Calculated properties

[DD-PBE0] interstitially incorporated O2 molecule in amorphous indium-gallium oxide (In:Ga molar ratio of 1:1), site next to a void, relaxing at q = 0 to triplet O2 with no O–metal bonds (remark: a learned potential made the glass; not checked against measurements, and a related check on crystals missed; one site in one model): charge-state transition level (0/2−) under the CBM = 1.19 eV, charge-state transition level (0/1−) under the CBM = 1.32 eV, charge-state transition level (1−/2−) under the CBM = 1.06 eV
[r2SCAN + Boltzmann transport] CsCl-type RuAl(110) with an ordered adlayer of one H atom per primitive surface cell, primitive surface unit cell (remark: this method missed its lab check on pure metals; the layer's order was imposed; the layer has no moiré or disorder to scatter from): complement of the specularity parameter, 1 - p (0 for specular scattering) = 0.438, dρ/d(1/t) per surface in the thick-film limit, averaged over transport directions = 4.78 μΩ cm nm, excess resistivity × film thickness per surface, thick-film limit, for current flow along [001] = 0.46 μΩ cm nm, excess resistivity × film thickness per surface, thick-film limit, for current flow along [1-10] = 9.09 μΩ cm nm
[r2SCAN+rVV10] isolated slab with 8 metal-atom layers built from bulk ferroelectric Pca21 ZrO2 in the (011) orientation, polar c axis, 3 NH substituting for O per face in a 38 Å² surface cell (remark: not checked against measurements; it may have no barrier to the lower form; only metastable): separation of cation layers 1 and 2 (layer 1 at the face with positive polarization charge) = 1.514 Å, separation of cation layers 2 and 3 (layer 1 at the face with positive polarization charge) = 1.879 Å, separation of cation layers 3 and 4 (layer 1 at the face with positive polarization charge) = 1.876 Å, separation of cation layers 4 and 5 (layer 1 at the face with positive polarization charge) = 1.766 Å, separation of cation layers 5 and 6 (layer 1 at the face with positive polarization charge) = 1.762 Å, separation of cation layers 6 and 7 (layer 1 at the face with positive polarization charge) = 1.900 Å
[transition-state theory on optB88-vdW//r2SCAN+rVV10] amorphous Si3N4 with 4.3 NH2 and 4.3 NH per nm², reaction N-H* + MoO2Cl2 → N-MoO2Cl* + HCl at a full inhibitor layer of pinacolborane (bound by HBpin + H* → BC6H12O2* + H2; 1.7 per nm²), 1.16 nm² cell, gas at 10 Pa (remark: not checked against measurements; an unconfirmed saddle; its edge-sharing tetrahedra may be unusually reactive; one patch of a glass that a learned potential made; the slab has a lower form; with estimated vibrations): log10 of net reaction events per site per second at 250 °C, disregarding competing reactions = -3.4, log10 of net reaction events per site per second at 400 °C, disregarding competing reactions = -3.0, log10 of net reaction events per site per second at 550 °C, disregarding competing reactions = -2.6
[HSE06 hybrid DFT] gallium phosphide, Mo_Ga defect: shortest Mo–P separation, defect charge +1 = 2.36 Å, off-center displacement of Mo (charge state +1) = 0.09 Å, shortest Mo–P separation, defect charge 0 = 2.34 Å, off-center displacement of Mo (charge state 0) = 0.06 Å, shortest Mo–P separation, defect charge -1 = 2.31 Å, off-center displacement of Mo (charge state -1) = 0.01 Å
[DFT-LDA] parallel bilayer of GaSe-type AlS on H-MoTe2 in AbA AbbA stacking, registry given bottom first, anions in caps, strained to a shared lattice constant a (remark: not checked against measurements): energy relative to AbA BccB stacking = 62.33 meV per unit cell, vertical distance between the nearest atomic planes of adjacent layers = 3.940 Å, potential step ΔV (upper minus lower vacuum) = 9.0 mV
[HSE06 hybrid DFT] La-doped HfO2/SiO2 on Si(001), O atom (bonded to 2 Si at 1.59 to 1.60 Å with an angle of 147°; 3.1 Å into the amorphous SiO2 from the Si/SiO2 interface at the channel's lower face) in a stack (remark: one small model of the interface): IAO partial charge on O in the ground state = -0.93 e
[rev-vdW-DF2 with HSE06 band edges] anatase titanium dioxide, Zn_Ti defect, using elemental reference phases for the atomic chemical potentials (remark: not checked against measurements): midgap formation energy = 7.38 eV, stable charge state q at midgap E_F = -2 e
[transition-state theory on rev-vdW-DF2//r2SCAN+rVV10] amorphous Al2O3 film surface with an areal OH density of 7.2/nm², reaction O-[C4H12NSi]* + Ru(EtCp)2 → O-Ru(EtCp)* + [C4H12NSi]EtCp (Ru(EtCp)2 = bis(ethylcyclopentadienyl)ruthenium) at a full inhibitor layer of bis(dimethylamino)dimethylsilane (bound by SiMe2(NMe2)2 + H* → SiC4H12N* + C2H7N; 1.8 per nm²), surface cell area 1.11 nm², p = 10 Pa (remark: not checked against measurements; from a constrained structure, not a true saddle; one patch of a glass that a learned potential made; the final products' energy is unknown; the slab has a lower form; with estimated vibrations): log10 of net reaction events per site per second at 150 °C, disregarding competing reactions = -66.9, log10 of net reaction events per site per second at 250 °C, disregarding competing reactions = -54.6, log10 of net reaction events per site per second at 350 °C, disregarding competing reactions = -46.2
[B2GP-PLYP-D3(BJ)//ωB97X-D3(BJ)] dissociative electron attachment to gas-phase FeBr(CO)3 producing FeBr(CO)2⁻ and CO (remark: not checked against measurements; the double hybrid and the other functionals disagree; a ground state's spin is unsure): thermochemical threshold at 0 K = -0.48 eV
[optB88-vdW//rev-vdW-DF2] NiF2 on δ-Ni2Si(100), Ni-terminated, in the b < a < c axis setting (remark: the same calculation in rev-vdW-DF2 missed its lab check; a pose with a barely broken bond is lower; some starts fell apart, so it may be short-lived): E_ads (negative if bound) = -2.86 eV, formation energy with Ni(s), HF(g) and H2(g) as reference states = -0.49 eV
[r2SCAN ΔSCF] amorphous InGaO_x (In/Ga = 3/1), O atom (neighbours Ga at 1.83 Å (which has 4 O), In at 2.11 Å (5 O), In at 2.19 Å (6 O)), undefected host, quenched structure no. 1 (remark: not checked against measurements; a learned potential made the glass): E_B(O 1s) − ⟨E_B(O 1s, defect-free film)⟩ = 0.58 eV
[HSE06 hybrid DFT] interstitial hydrogen in a monoclinic HfO2(010) stack between W(110) electrodes, host: monoclinic HfO2, distance from electrode surface plane: 10.2 Å at interface 2, defects per unit area: 9.4×10¹³ cm⁻² (remark: one site in one model; only one void was searched; not checked against measurements): defect formation energy for electrons exchanged with the electrode Fermi level, with respect to H2 molecules = 1.38 eV
[HSE06 hybrid DFT] H_O in low-density a-InGaZnO4 (4.75 g/cm³), mean over 3 sites with 1 In + 1 Ga + 1 Zn around the site (remark: a learned potential made the glass; not checked against measurements; the RPA puts such levels lower in energy; some of its traps are shallow in r2SCAN, and may ionise in a larger cell): charge-state transition level (1+/1−) under the CBM = -0.06 eV, E_C − ε(+1/-1) after any downhill hop in each charge state = -0.38 eV
[scalar-relativistic Hartree-Fock] isolated system of one neutral vanadium atom and one neutral krypton atom, lowest-energy state found, separate α and β spatial orbitals (remark: unlike r2SCAN's): excess of α over β electrons at an interatomic distance of 0.25 Å = 3, excess of α over β electrons at an interatomic distance of 0.35 Å = 3, excess of α over β electrons at an interatomic distance of 1 Å = 5, excess of α over β electrons at an interatomic distance of 1.2 Å = 5, excess of α over β electrons at an interatomic distance of 1.3 Å = 5, excess of α over β electrons at an interatomic distance of 1.6 Å = 3
[ωB97X-D3(BJ)] SiH2(CH3)2 + SiH2 → CH3SiH(CH3)SiH3 (insertion, gas phase): entropy change of the reaction at 298 K and 1 bar = -141.4 J/(mol K), ΔZPE_rxn = 14.0 kJ mol⁻¹